{"formula": "ScAlO3", "sg": "C2/m", "case": "+3% biaxial strain in the (001) plane", "xc": "DFT-LDA", "computed min. direct gap [eV]": 4.063}
{"formula": "CsCuO2", "sg": "Cmcm", "case": "+0.75% biaxial strain in the (001) plane", "xc": "PET-MAD-S 1.6 (machine-learned potential)", "E(ε) − E(0) [meV atom⁻¹]": 0.515, "⟨σ_∥⟩ (tension positive) [GPa]": 0.516}